Crystal & Space group & Functional & Result \\
\hline
MgCr2Te4 & Fd-3m & DFT (PBE) & total magnetic moment per atom 0.86 μB/atom \\
MnBr$_{2}$ (manganese bromide) & C2/m & r2SCAN+rVV10 & splitting (bipolar) 0.00 eV \\